r2SCAN meta-GGA gives a neutral vacant zinc site (Vac_Zn) (next to 3 S and 1 Se) in monoclinic Hg2Zn2S3Se (#6) (32-atom simulation cell) a mean outward NN displacement Δr around the defect of -0.004 Å and a maximum host-atom displacement of 0.166 Å.
DFT (PBEsol) predicts that a neutral vacant cobalt site (Vac_Co) (next to 7 Co and 5 Cu) in orthorhombic Co-Cu compound Co5Cu3 (#42) (32-atom simulation cell) has a mean outward NN displacement Δr around the defect of -0.019 Å and a maximum host-atom displacement of 0.053 Å.
r2SCAN meta-GGA gives a neutral vacant aluminum site (Vac_Al) in orthorhombic scandium aluminum silicide Sc2AlSi2 (#71) (40-atom simulation cell) a mean outward NN displacement Δr around the defect of -0.105 Å and a maximum host-atom displacement of 0.110 Å.
r2SCAN meta-GGA gives a neutral Cd-on-Te antisite (next to 1 Cd and 3 Zn) in Cd3Zn3S4Te2 (Cm) (36-atom cell) a mean outward NN displacement Δr around the defect of -0.071 Å and a maximum host-atom displacement of 0.654 Å.
r2SCAN meta-GGA predicts that a neutral vacant selenium site (Vac_Se) (site 4 of 7) in rhombohedral cadmium zinc selenide CdZn6Se7 (#160) (42-atom simulation cell) has a mean outward NN displacement Δr around the defect of -0.051 Å and a maximum host-atom displacement of 0.963 Å.
r2SCAN meta-GGA gives a neutral vacant nickel site (Vac_Ni) (next to 4 Ga and 8 Ni) in tetragonal Pt-Ni-Ga compound PtNi5Ga2 (#139) (32-atom simulation cell) a mean outward NN displacement Δr around the defect of -0.004 Å and a maximum host-atom displacement of 0.034 Å.
r2SCAN meta-GGA predicts that a neutral tantalum-on-cobalt antisite defect (Ta_Co) in tetragonal tantalum cobalt phosphide Ta4CoP (#97) (24-atom simulation cell) has a mean outward NN displacement Δr around the defect of 0.081 Å and a maximum host-atom displacement of 0.115 Å.
r2SCAN meta-GGA predicts that a neutral vacant germanium site (Vac_Ge) in hexagonal Hf4AuGeN2 (#187) (32-atom simulation cell) has a mean outward NN displacement Δr around the defect of -0.035 Å and a maximum host-atom displacement of 0.060 Å.
rVV10 gives a neutral S vacancy (site 6 of 9) in TiSn4S9Se (P1) (30-atom cell) a mean outward NN displacement Δr around the defect of 0.058 Å and a maximum host-atom displacement of 0.650 Å.
r2SCAN meta-GGA gives a neutral vacant nickel site (Vac_Ni) (11-fold site) in monoclinic Pd-Ni-Ag-Sn compound Pd3Ni3Ag2Sn4 (#10) (24-atom simulation cell) a mean outward NN displacement Δr around the defect of 0.011 Å and a maximum host-atom displacement of 0.303 Å.
r2SCAN meta-GGA predicts that a neutral vacant lanthanum site (Vac_La) (14-fold site) in tetragonal La-Ag-Zn compound La5Ag2Zn (#140) (32-atom simulation cell) has a mean outward NN displacement Δr around the defect of -0.064 Å and a maximum host-atom displacement of 0.215 Å.
DFT (PBEsol) gives a neutral Ti vacancy in CaLaTi2O6 (R32) (40-atom cell) a mean outward NN displacement Δr around the defect of 0.160 Å and a maximum host-atom displacement of 0.671 Å.
r2SCAN meta-GGA predicts that a neutral Sr vacancy (16-fold site) in Li4Sr3Si2N6 (C2/m) (45-atom cell) has a mean outward NN displacement Δr around the defect of -0.046 Å and a maximum host-atom displacement of 0.344 Å.
r2SCAN meta-GGA predicts that a neutral vacant tin site (Vac_Sn) (next to 2 Ge, 1 Si and 1 Sn) in orthorhombic Sn3SiGe4 (#38) (32-atom simulation cell) (remark: doubtful: a label or description may not fit the structure that was computed) has a mean outward NN displacement Δr around the defect of -0.631 Å and a maximum host-atom displacement of 2.233 Å.
r2SCAN meta-GGA gives a neutral Sb vacancy (next to 1 Al, 1 Ga and 2 In) in InGaAlSb3 (Cm) (36-atom cell) a mean outward NN displacement Δr around the defect of -0.226 Å and a maximum host-atom displacement of 0.679 Å.
r2SCAN meta-GGA gives a neutral manganese-on-silicon antisite defect (Mn_Si) in cubic chromium manganese cobalt silicide CrMnCoSi (#216) (32-atom simulation cell) (remark: doubtful: the cell may not be fully relaxed) a mean outward NN displacement Δr around the defect of 0.000 Å and a maximum host-atom displacement of 0.090 Å.
r2SCAN meta-GGA predicts that a neutral Si vacancy in Cu5Si (P-62m) (36-atom cell) has a mean outward NN displacement Δr around the defect of -0.015 Å and a maximum host-atom displacement of 0.027 Å.
DFT (PBEsol) predicts that a neutral vacant gallium site (Vac_Ga) (next to 3 As, 2 Ga and 1 Sb) in monoclinic Ga2AsSb (#4) (32-atom simulation cell) has a mean outward NN displacement Δr around the defect of 0.011 Å and a maximum host-atom displacement of 0.237 Å.
r2SCAN meta-GGA predicts that a neutral bismuth-on-zirconium antisite defect (Bi_Zr) (site 1 of 2) in orthorhombic zirconium nickel bismuth antimonide Zr3Ni4Bi2Sb2 (#42) (33-atom simulation cell) has a mean outward NN displacement Δr around the defect of 0.041 Å and a maximum host-atom displacement of 0.120 Å.
rVV10 gives a neutral Fe vacancy in FeCl4 (Cmmm) (40-atom cell) a mean outward NN displacement Δr around the defect of 0.221 Å and a maximum host-atom displacement of 0.891 Å.
r2SCAN meta-GGA gives a neutral aluminum-on-gallium antisite defect (Al_Ga) in rhombohedral Ca-Pd-Ga-Al compound CaPd4Ga2Al (#166) (32-atom simulation cell) a mean outward NN displacement Δr around the defect of -0.026 Å and a maximum host-atom displacement of 1.104 Å.
r2SCAN meta-GGA gives a neutral vacant silicon site (Vac_Si) (site 4 of 4) in monoclinic Si2C3 (#8) (50-atom simulation cell) a mean outward NN displacement Δr around the defect of 0.212 Å and a maximum host-atom displacement of 0.281 Å.
r2SCAN meta-GGA predicts that a neutral vacant strontium site (Vac_Sr) (site 2 of 2) in trigonal strontium titanium iron oxide Sr3TiFe2O9 (#164) (45-atom simulation cell) has a mean outward NN displacement Δr around the defect of 0.073 Å and a maximum host-atom displacement of 0.141 Å.
r2SCAN meta-GGA gives a neutral vacant indium site (Vac_In) (site 2 of 2) in tetragonal Mg-In-Ga compound Mg5In4Ga (#123) (40-atom simulation cell) a mean outward NN displacement Δr around the defect of -0.032 Å and a maximum host-atom displacement of 0.070 Å.
r2SCAN meta-GGA gives a neutral vacant barium site (Vac_Ba) (18-fold site) in hexagonal Ba-In-Ga compound Ba3In3Ga2 (#194) (32-atom simulation cell) a mean outward NN displacement Δr around the defect of 0.036 Å and a maximum host-atom displacement of 0.261 Å.
HSE06 hybrid DFT gives a neutral O vacancy (site 1 of 2) in SiO2 (Im-3m) (24-atom cell) a mean outward NN displacement Δr around the defect of -0.212 Å and a maximum host-atom displacement of 0.212 Å.
r2SCAN meta-GGA gives a neutral vacant zinc site (Vac_Zn) (site 1 of 8) in trigonal Zn8SSe7 (#156) (48-atom simulation cell) a mean outward NN displacement Δr around the defect of -0.108 Å and a maximum host-atom displacement of 0.140 Å.
r2SCAN meta-GGA gives a neutral vacant ruthenium site (Va_Ru) in tetragonal Mg-V-Ru compound MgVRu2 (#123) (32-atom simulation cell) a mean outward NN displacement Δr around the defect of -0.019 Å and a maximum host-atom displacement of 0.091 Å.
r²SCAN+rVV10 gives a neutral Se vacancy in WSeTe (Pmmn) (24-atom cell) a mean outward NN displacement Δr around the defect of -0.099 Å and a maximum host-atom displacement of 0.146 Å.
r2SCAN meta-GGA predicts that a neutral vacant ruthenium site (Vac_Ru) in trigonal barium ruthenium zinc oxide Ba3Ru2ZnO9 (#164) (30-atom simulation cell) has a mean outward NN displacement Δr around the defect of 0.194 Å and a maximum host-atom displacement of 0.230 Å.
rVV10 gives a neutral S-on-Te antisite in HfZrS3Te (P2/m) (24-atom cell) a mean outward NN displacement Δr around the defect of -0.081 Å and a maximum host-atom displacement of 0.089 Å.
r2SCAN meta-GGA predicts that a neutral vacant nickel site (Vac_Ni) in tetragonal strontium nickel antimonide Sr3Ni4Sb4 (#121) (33-atom simulation cell) has a mean outward NN displacement Δr around the defect of 0.031 Å and a maximum host-atom displacement of 0.273 Å.